Computed values

DFT-r2SCAN run on PrPd3Be2 in Pnma finished: volume = 16 Å³/atom
DFT-r2SCAN run on Na2SrO2 in P-3m1 finished: net moment = 0.0 μB/atom
PET-MAD, on structures that it relaxed and DFT didn't run on Li12Ag12Cu10Se3I32 in P2, (001) surface (remark: on the second side of (001), next to Ag and I) finished: barrier to splitting gaseous H2 by a learned potential, which relaxed the structures = 1.71 eV, transition-state energy for splitting H2 by a learned potential, which relaxed the structures = 1.71 eV, energy of H2's fragments side by side by a learned potential, which relaxed the structures = 1.49 eV
r2SCAN+D4 run on 1T-NbTe2 (remark: the magnetic order is undecided) finished: largest atomic moment = 0.23 μB, magnetisation = 0.00 T, size of the spin polarisation at Fermi level = 0.00 %, lead of parallel spins over the best other order = -2 meV per magnetic atom
DFT-r2SCAN run on ScTi3Sn7SbO16 in P1 finished: volume = 16 Å³/atom
DFT-HSE06 run on WTeSe in P63mc finished: theoretical least direct gap = 1.70 eV
DFT-r2SCAN run on Ag7Au11In2 in R-3m finished: energy of formation = -0.1 eV/atom
r2SCANh run on SrGeP2 in P41212 finished: theoretical band gap = 1.7 eV